Computed values

Crystal, Case, Functional, Remark, Result
Cmm2 V2MoO8(010) on Pnma MoO3(100), -, r²SCAN+rVV10, -, work per unit area to separate the interface into two free surfaces 0.50 J/m^2; closest atomic contact across the interface 2.27 Å; interface dipole (ID) 0.41 eV
cubic Cu(111)/hexagonal Ti₃SiC₂(0001) interface, -, r²SCAN+rVV10, -, work per unit area to separate the interface into two free surfaces 4.13 J/m^2; closest atomic contact across the interface 2.44 Å; contact potential Vc 0.06 eV
Au(110) contact to 1L-antimonene, -, r²SCAN+rVV10 with HSE06 band edges, "this method failed a lab check: a barrier's change between two contacts, against spectra", Schottky barrier height for electrons 0.751 eV; Schottky barrier height for holes 0.718 eV
Cu(001) bonded to MgTiO₃(10−14) (ilmenite type), -, r²SCAN+rVV10, -, interface spacing 1.55 Å
hexagonal Er(10-10)/cubic MgIn₂S₄(100) interface, -, r²SCAN+rVV10, this method failed a lab check: work of separation, work per unit area to separate the interface into two free surfaces 2.98 J/m^2
I41/amd HfSiO4(101) on Fm-3m Rh(100), -, r²SCAN+rVV10, this method missed its lab check, film's through-thickness static dielectric constant κ 11.5
rhombohedral Ti₅Al₂C₃(0001)/TiO₂(101) [P4₂/mnm] stack, -, r²SCAN+rVV10 with HSE06 band edges, this method failed a lab check: a barrier's change between two metals on one substrate, Schottky barrier height for electrons 0.42 eV; Schottky barrier height for holes 2.95 eV
NiAl(110) bonded to CeO₂(111) (fluorite type), -, r²SCAN+rVV10, this method failed its lab check, reversible work per unit area to separate the interface into two free surfaces 1.37 J/m^2; work of adhesion (capped at twice the metal surface energy) 1.37 J/m^2; contact angle 108 deg
Al0.9375Ga0.0625As0.8125P0.1875/In0.5Ga0.5P on GaAs(001), -, HSE06 with spin–orbit coupling, -, CBO (In₀.₅Ga₀.₅P − Al₀.₉₃₇₅Ga₀.₀₆₂₅As₀.₈₁₂₅P₀.₁₈₇₅) 0.101 eV; VBO (Al₀.₉₃₇₅Ga₀.₀₆₂₅As₀.₈₁₂₅P₀.₁₈₇₅ − In₀.₅Ga₀.₅P) -0.117 eV; computed energy gap of Al₀.₉₃₇₅Ga₀.₀₆₂₅As₀.₈₁₂₅P₀.₁₈₇₅ 1.956 eV; computed energy gap of In₀.₅Ga₀.₅P 1.940 eV
rhombohedral GeSb₂Te₄(0001)/orthorhombic Y₃TaO₇(110) interface, -, r²SCAN+rVV10, -, work per unit area to separate the interface into two free surfaces 0.40 J/m^2; closest atomic contact across the interface 2.79 Å; interface dipole (ID) -0.24 eV
ScRh₃/6H-SiC(0001) contact, -, r²SCAN with HSE06 band edges, this method failed its lab check, Schottky barrier height for electrons 0.97 eV; Schottky barrier height for holes 1.94 eV
tetragonal YSi₂(001)/rhombohedral Ba₂NF(10-14) interface, -, r²SCAN+rVV10, this method failed a lab check: work of separation, work per unit area to separate the interface into two free surfaces 1.60 J/m^2
"Hf₂Si/Si(001) contact, with Al segregated at the interface", -, r²SCAN with HSE06 band edges, this method failed its lab check, Schottky barrier height for electrons 0.35 eV; Schottky barrier height for holes 0.77 eV
Cu(111) bonded to SnO(001) (litharge type), -, r²SCAN+rVV10, -, interface spacing 2.29 Å
Sn substituting for Si at the C49-TiSi₂(021)/Si(110) interface, impurity sheet density 1.19×10¹⁴ cm⁻², DFT (r2SCAN), an idealized interface; this method failed its lab check, ΦBn 0.38 eV; Schottky barrier height for holes 0.40 eV
largely disordered Zr3Au on amorphous ZrO2 with 4.5 O/nm² between them, -, DFT (r2SCAN), a learned potential made the glass; this method failed its lab check, eWF 3.497 eV
cubic YPt₃(110)/orthorhombic LaLuO₃(100) interface, -, r²SCAN+rVV10, this method failed a lab check: work of separation, work per unit area to separate the interface into two free surfaces 2.45 J/m^2
Au₃In/AlGaN₂(10-10) contact, -, DFT (r2SCAN), -, interfacial energy 1.39 J/m^2
tetragonal ZnSnAs₂(110) on top of tetragonal AlInAs₂(100) [zincblende (110)], -, r²SCAN+rVV10 with HSE06 band edges, not checked against measurements, VBO (ZnSnAs₂ − AlInAs₂) 0.31 eV; CBO (ZnSnAs₂ − AlInAs₂) -0.45 eV
Sb(0001) on K-ended KMgF3(001) (cubic perovskite structure), -, r²SCAN+rVV10 with HSE06 band edges, -, Schottky barrier height for electrons 5.94 eV
monoclinic MoTe₂(001)/hexagonal Zr(10-10) interface, -, r²SCAN+rVV10, -, work per unit area to separate the interface into two free surfaces 1.86 J/m^2; closest atomic contact across the interface 2.82 Å; contact potential Vc 0.82 eV
orthorhombic Al₂TiO₅(010) on top of orthorhombic BaTiO₃(010), -, r²SCAN+rVV10 with HSE06 band edges, -, VBO (Al₂TiO₅ − BaTiO₃) -0.40 eV; CBO (Al₂TiO₅ − BaTiO₃) 0.81 eV
cubic YP(100)/orthorhombic Ta₃N₅(001) interface, -, r²SCAN+rVV10, this method failed a lab check: work of separation, work per unit area to separate the interface into two free surfaces 1.28 J/m^2
tetragonal SnO(001)/tetragonal ZnGeP₂(100) interface, -, r²SCAN+rVV10, -, work per unit area to separate the interface into two free surfaces 0.52 J/m^2; closest atomic contact across the interface 2.66 Å; interface dipole (ID) -0.46 eV